Compound, System, Theory, Shortest Si-O distance (center to ligand) [Å], Longest Si-O distance (center to ligand) [Å], Smallest O-Si-O angle [degrees], Largest O-Si-O angle [degrees]
gaseous Si(OMe)3⁻, "singlet, anion of: trimethoxosilicon", ωB97X-D3(BJ), 1.721, 1.756, 95, 101
gaseous Si(OH)(OEt)3⁺, "doublet, cation of: triethoxy(hydroxy)silane", ωB97X-D3(BJ), 1.593, 1.781, 101, 120
gaseous Si(OH)(OEt)2, name: diethoxo(hydroxo)silicon, ωB97X-D3(BJ), 1.640, 1.652, 107, 110